DFT results

At the r2SCAN+rVV10 level, NaCa₂MgCo₃Si₃ (P4/nmm) shows a formation energy per atom of -0.40 eV atom⁻¹.

According to r2SCAN+rVV10, IrOsSbTeSeS (Pc) (spin polarization neglected) has a formation energy per atom of -0.36 eV atom⁻¹.

According to r2SCAN, Fe (iron) (Pmmm) has a formation energy per atom of 0.07 eV atom⁻¹.

According to r2SCAN, YPd₄HgCd (Cmmm) has a formation energy per atom of -0.61 eV atom⁻¹.

At the r2SCAN+rVV10 level, K₄Ba₈SbAs₃O₄ (Pm) shows a formation energy per atom of -1.74 eV atom⁻¹.

At the r2SCAN level, TaMoN2 (P63/mmc) shows a formation energy per atom of -0.90 eV atom⁻¹.

According to HSEsol, Mg₃Mo₂O₉ (Pnma) has a formation energy per atom of -2.40 eV atom⁻¹.

According to r2SCAN, Sc₆Hf₄C₈Sb (P2/m) has a formation energy per atom of -0.86 eV atom⁻¹.

At the r2SCAN level, Zr₆SiSb₂ (P6̄2m) shows a formation energy per atom of -0.81 eV atom⁻¹.

At the r2SCAN level, LuAgOTe (P4/nmm) shows a formation energy per atom of -1.95 eV atom⁻¹.

According to r2SCAN+rVV10, Sr₃SiO₅ (tristrontium silicate) (P4/ncc) has a formation energy per atom of -3.29 eV atom⁻¹.

According to r2SCAN, Ba₂La₃As₂S₃ (I4/mmm) has a formation energy per atom of -2.16 eV atom⁻¹.

According to r2SCAN, Na2MoO4 (Pnma) has a formation energy per atom of -2.21 eV atom⁻¹. In experiments on Na2MoO4 (Fd-3m), the formation enthalpy is -1468.1 kJ/mol (298 K).

At the r2SCAN+rVV10 level, BaAg2GeS4 (I222) shows a formation energy per atom of -0.94 eV atom⁻¹.

According to r2SCAN, FeAs₃ (C2/c) has a formation energy per atom of -0.05 eV atom⁻¹.

At the r2SCAN0 level, ordered Al₈Hf₃Ge₀.₅Si₀.₅O₂₀ (Pmm2) shows a formation energy per atom of -3.33 eV atom⁻¹.

According to r2SCAN+rVV10, ScNbBi₂ (Pmma) has a formation energy per atom of -0.26 eV atom⁻¹.

According to PBEsol, Pt₅Cu (I4/mmm) has a formation energy per atom of -0.07 eV atom⁻¹.

At the r2SCAN level, LiScC (F4̄3m) shows a formation energy per atom of -0.37 eV atom⁻¹.

According to HSEsol, AgCd₂₆Se₂₆At (F4̄3m) has a formation energy per atom of -0.69 eV atom⁻¹.

At the r2SCAN+rVV10 level, Ge₁₅As₈Te₄ (Pm3̄n) shows a formation energy per atom of 0.03 eV atom⁻¹.

According to r2SCAN, Mg₂VO₃ (Immm) has a formation energy per atom of -2.71 eV atom⁻¹.

At the r2SCAN+rVV10 level, BiZn₆IO₁₂ (Pa3̄) shows a formation energy per atom of -1.27 eV atom⁻¹.

At the r2SCAN+U level, AgAuV₂O₆ (C2/c) shows a formation energy per atom of -1.65 eV atom⁻¹.

At the r2SCAN level, Ce₇BiO₁₆ (Fm3̄m) shows a formation energy per atom of -3.35 eV atom⁻¹.

At the optB88-vdW level, Hg₂NbVO₆ (P1) shows a formation energy per atom of -1.99 eV atom⁻¹.

At the r2SCAN level, Rh7In3 (C2/m) shows a formation energy per atom of -0.22 eV atom⁻¹.

According to r2SCAN, Rh3GaSb (Pnma) has a formation energy per atom of -0.44 eV atom⁻¹.

At the r2SCAN+U level, NaCuO2 (Cmcm) shows a formation energy per atom of -1.13 eV atom⁻¹.

At the r2SCAN level, Co₁₆Ni₁₃ (I4̄3m) shows a formation energy per atom of 0.07 eV atom⁻¹.

At the r2SCAN level, LiNiCuSi (F4̄3m) shows a formation energy per atom of -0.33 eV atom⁻¹.

According to r2SCAN, zinc-blende magnesium telluride has a formation energy per atom of -1.06 eV atom⁻¹. When MgTe (wurtzite (B4), P63mc) is measured, the formation enthalpy is -1.08 eV/atom (298 K).